At the PBEsol on HSE06 geometries level, Cl at a substitutional site in diamond (carbon) (charge -1, spin 1, about C2v symmetry, nucleus: Cl with 4 C at 1.73 to 2.08 Å, part of the defect, 2.08 Å from the atom with the most spin) (remark: the isotropic part lacks core polarization; in a test radical the isotropic part was over 25% off the all-electron value) shows an isotropic ³⁵Cl hyperfine coupling a of 225 MHz and an axial ³⁵Cl hyperfine coupling b (A∥ = a + 2b) of -16.8 MHz.